| crystal | case | functional | remark | result |
|---|---|---|---|---|
| amorphous In-Ga-Zn oxide (In:Ga:Zn = 2:2:1) | Ga atom (bonded to 4 O; 3.66 Å from the defect) at interstitial H (charge -1; as H on metal; nearest metals Zn at 1.7 Å, Ga at 1.7 Å, Ga at 3.1 Å, Ga at 3.4 Å and Zn at 3.5 Å) | LAK on r2SCAN geometries | such values missed their lab check; a learned potential made the glass; usually not the lowest form at this charge | C_Q(⁷¹Ga) 16.0 MHz |
| amorphous In-Ga-Zn oxide (In:Ga:Zn = 1:4:1) | Ga atom (bonded to 5 O; 3.64 Å from the defect) at an O vacancy holding one H (charge -1; as H on metal; the missing O was bonded to 3 Ga; nearest metals Ga at 1.8 Å, Ga at 2.2 Å, Ga at 2.4 Å, Ga at 2.8 Å and Zn at 3.2 Å) | HSE06 on r2SCAN geometries | such values missed their lab check; a learned potential made the glass; it may ionize in a larger cell; metals trap two of the electrons, and in HSE06 such forms are almost never as stable as charge +1 | C_Q(⁷¹Ga) 7.3 MHz |
| amorphous In-Ga-O with In:Ga = 1:5 | Ga atom (bonded to 4 O at 1.83 to 1.86 Å) (the 3rd highest in coupling of 3 such), defect-free, quenched sample 2 | LAK on r2SCAN geometries | such values missed their lab check; a learned potential made the glass | C_Q(⁷¹Ga) -18.1 MHz |
| amorphous In-Ga oxide (In:Ga = 2:1) | Ga atom (bonded to 4 O; 3.78 Å from the defect) at an O vacancy holding one H (charge -1; as H on metal; the missing O was bonded to 3 In and 1 Ga; nearest metals In at 1.7 Å, Ga at 2.2 Å, In at 2.2 Å, Ga at 2.5 Å and Ga at 3.5 Å) | LAK on r2SCAN geometries | such values missed their lab check; a learned potential made the glass; metals trap two of the electrons, and in HSE06 such forms are almost never as stable as charge +1 | C_Q(⁷¹Ga) 17.4 MHz |
| Ga2O3 in the amorphous phase | Ga atom (bonded to 5 O at 1.84 to 1.99 Å), defect-free, quenched sample 3 | LAK on r2SCAN geometries | such values missed their lab check; a learned potential made the glass | C_Q(⁷¹Ga) -17.1 MHz |
| amorphous Ga-Zn oxide (Ga:Zn = 5:1) | Ga atom (bonded to 4 O; 3.25 Å from the defect) at interstitial H (charge -1; as H on metal; nearest metals Ga at 1.5 Å, Ga at 2.0 Å, Ga at 3.2 Å, Zn at 3.3 Å and Ga at 3.6 Å) | r2SCAN | such values missed their lab check; a learned potential made the glass; usually not the lowest form at this charge; includes a lasting rearrangement of the glass | C_Q(⁷¹Ga) -24.6 MHz; EFG asymmetry parameter η 0.41 |
| non-crystalline In–Ga–Zn oxide with [In]:[Ga]:[Zn] = 1:3:2 | Ga atom (bonded to 4 O at 1.78 to 1.88 Å), defect-free, quenched sample 3 | LAK on r2SCAN geometries | such values missed their lab check; a learned potential made the glass | C_Q(⁷¹Ga) -18.6 MHz |
| InGaZnO4 in the amorphous phase | Ga atom (bonded to 4 O; to 5 O without the defect; 3.78 Å from the defect) at an O vacancy holding one H (charge -1; as H on metal; the missing O was bonded to 1 Ga and 2 Zn; nearest metals Ga at 1.8 Å, Zn at 2.1 Å, In at 2.5 Å, Zn at 3.0 Å and Zn at 3.4 Å) | LAK on r2SCAN geometries | such values missed their lab check; a learned potential made the glass; metals trap two of the electrons, and in HSE06 such forms are almost never as stable as charge +1; includes a lasting rearrangement of the glass | C_Q(⁷¹Ga) 16.9 MHz |
| amorphous In-Ga-Zn oxide (In:Ga:Zn = 1:1:2) | Ga atom (bonded to 4 O; 3.86 Å from the defect) at interstitial H (charge -1; as H on metal; nearest metals In at 1.8 Å, In at 1.9 Å, Zn at 2.2 Å, Zn at 2.9 Å and Zn at 3.2 Å) | r2SCAN | such values missed their lab check; a learned potential made the glass; usually not the lowest form at this charge; includes a lasting rearrangement of the glass | C_Q(⁷¹Ga) -14.8 MHz; EFG asymmetry parameter η 0.26 |
| non-crystalline In–Ga–Zn oxide with [In]:[Ga]:[Zn] = 3:2:1 | Ga atom (bonded to 5 O at 1.88 to 2.16 Å), defect-free, quenched sample 1 | LAK on r2SCAN geometries | such values missed their lab check; a learned potential made the glass | C_Q(⁷¹Ga) -15.0 MHz |
| non-crystalline In–Ga–Zn oxide with [In]:[Ga]:[Zn] = 4:2:3 | Ga atom (bonded to 4 O at 1.78 to 1.91 Å), defect-free, quenched sample 5 | HSE06 on r2SCAN geometries | such values missed their lab check; a learned potential made the glass; the sign means little, as η is near 1 | C_Q(⁷¹Ga) -24.4 MHz |
| amorphous In-Ga-Zn oxide (In:Ga:Zn = 3:1:2) | Ga atom (bonded to 4 O at 1.81 to 1.94 Å), defect-free, quenched sample 6 | HSE06 on r2SCAN geometries | such values missed their lab check; a learned potential made the glass | C_Q(⁷¹Ga) 18.0 MHz |
| amorphous In-Ga-O with In:Ga = 3:1 | Ga atom (bonded to 5 O; 2.67 Å from the defect) at an O vacancy holding one H (charge +1; as H on metal; the missing O was bonded to 1 In and 2 Ga; nearest metals Ga at 2.1 Å, In at 2.3 Å, Ga at 2.7 Å, Ga at 3.3 Å and In at 3.5 Å) | HSE06 on r2SCAN geometries | such values missed their lab check; a learned potential made the glass | C_Q(⁷¹Ga) 34.9 MHz |
| amorphous In-Ga oxide (In:Ga = 1:2) | Ga atom (bonded to 5 O; 3.99 Å from the defect) at an O vacancy holding one H (charge -1; as H on metal; the missing O was bonded to 4 In; nearest metals In at 2.0 Å, In at 2.1 Å, In at 2.2 Å, In at 2.8 Å and Ga at 3.3 Å) | HSE06 on r2SCAN geometries | such values missed their lab check; a learned potential made the glass; metals trap two of the electrons, and in HSE06 such forms are almost never as stable as charge +1 | C_Q(⁷¹Ga) -15.2 MHz |
| non-crystalline In–Ga–Zn oxide with [In]:[Ga]:[Zn] = 1:2:1 | Ga atom (bonded to 4 O; 3.92 Å from the defect) at interstitial H (charge -1; as a hydroxyl; nearest metals In at 2.5 Å, In at 2.6 Å, In at 2.6 Å, Ga at 2.9 Å and In at 3.0 Å) | HSE06 on r2SCAN geometries | such values missed their lab check; a learned potential made the glass; it may ionize in a larger cell; metals trap two of the electrons, and in HSE06 such forms are almost never as stable as charge +1; includes a lasting rearrangement of the glass | C_Q(⁷¹Ga) -16.2 MHz |
| non-crystalline In–Ga–Zn oxide with [In]:[Ga]:[Zn] = 2:1:1 | Ga atom (bonded to 6 O; 3.95 Å from the defect) at an O vacancy holding two H (charge 0; as two H on metals; the missing O was bonded to 1 In, 1 Ga and 2 Zn; nearest metals In at 1.9 Å, Ga at 2.0 Å, Zn at 2.1 Å, Zn at 2.2 Å and Zn at 3.6 Å) | HSE06 on r2SCAN geometries | such values missed their lab check; a learned potential made the glass | C_Q(⁷¹Ga) -15.9 MHz |
| non-crystalline In–Ga–Zn oxide with [In]:[Ga]:[Zn] = 2:3:1 | Ga atom (bonded to 4 O; 3.69 Å from the defect) at an O vacancy holding one H (charge +1; as H on metal; the missing O was bonded to 1 In and 2 Ga; nearest metals Ga at 1.8 Å, In at 2.2 Å, Ga at 2.9 Å, Ga at 3.4 Å and Ga at 3.6 Å) | LAK on r2SCAN geometries | such values missed their lab check; a learned potential made the glass; includes a lasting rearrangement of the glass | C_Q(⁷¹Ga) -25.7 MHz |
| amorphous In-Ga-O with In:Ga = 1:1 | Ga atom (bonded to 5 O at 1.85 to 2.11 Å), defect-free, quenched sample 2 | HSE06 on r2SCAN geometries | such values missed their lab check; a learned potential made the glass | C_Q(⁷¹Ga) 15.9 MHz |
| non-crystalline In–Ga–Zn oxide with [In]:[Ga]:[Zn] = 5:1:3 | Ga atom (bonded to 4 O at 1.83 to 1.86 Å), defect-free, quenched sample 2 | r2SCAN with semicore states | such values missed their lab check; a learned potential made the glass | C_Q(⁷¹Ga) 11.7 MHz |
| non-crystalline In–Ga–Zn oxide with [In]:[Ga]:[Zn] = 10:1:1 | Ga atom (bonded to 4 O; 3.58 Å from the defect) at an O vacancy holding one H (charge +1; as H on metal; the missing O was bonded to 3 In; nearest metals In at 1.8 Å, In at 2.2 Å, In at 2.3 Å, In at 3.2 Å and In at 3.6 Å) | HSE06 on r2SCAN geometries | such values missed their lab check; a learned potential made the glass; the sign means little, as η is near 1 | C_Q(⁷¹Ga) 13.4 MHz |
| amorphous Ga-Zn-O with Ga:Zn = 1:5 | Ga atom (bonded to 4 O; 3.81 Å from the defect) at an O vacancy (charge +2; the missing O was bonded to 1 Ga and 3 Zn; nearest metals Zn at 2.1 Å, Zn at 2.2 Å, Zn at 2.3 Å, Ga at 2.4 Å and Zn at 3.5 Å) | HSE06 on r2SCAN geometries | such values missed their lab check; a learned potential made the glass; includes a lasting rearrangement of the glass | C_Q(⁷¹Ga) 17.1 MHz |
| non-crystalline In–Ga–Zn oxide with [In]:[Ga]:[Zn] = 3:1:1 | Ga atom (bonded to 4 O at 1.81 to 1.93 Å), defect-free, quenched sample 3 | HSE06 on r2SCAN geometries | such values missed their lab check; a learned potential made the glass | C_Q(⁷¹Ga) -22.5 MHz |
| non-crystalline In–Ga–Zn oxide with [In]:[Ga]:[Zn] = 1:3:6 | Ga atom (bonded to 4 O; 2.25 Å from the defect) at interstitial H (charge -1; as H on metal; nearest metals Ga at 1.6 Å, Ga at 2.3 Å, Zn at 2.6 Å, Zn at 3.1 Å and Zn at 3.3 Å) | HSE06 on r2SCAN geometries | such values missed their lab check; a learned potential made the glass; usually not the lowest form at this charge | C_Q(⁷¹Ga) -22.4 MHz |
| amorphous Ga-Zn-O with Ga:Zn = 2:1 | Ga atom (bonded to 4 O; 3.98 Å from the defect) at interstitial H (charge -1; as H on metal; nearest metals Ga at 1.6 Å, Ga at 2.1 Å, Ga at 2.9 Å, Zn at 3.1 Å and Zn at 3.2 Å) | LAK on r2SCAN geometries | such values missed their lab check; a learned potential made the glass; usually not the lowest form at this charge; includes a lasting rearrangement of the glass | C_Q(⁷¹Ga) 5.6 MHz |